Simulation summary

Calculations on rhombohedral magnesium metasilicate (R32) with PBE yield a unit cell dimension a of 4.895 Å, a lattice parameter c of 12.90 Å, a theoretical density of 3.736 g/cm³, an average nearest-neighbor distance of 1.856 Å, a minimum first-shell distance around Si of 1.824 Å and a longest Si bond length in the first coordination shell of 1.843 Å. Measurements on MgSiO3 (enstatite, orthorhombic, Pbca) find a density of 3.2 g/cm³.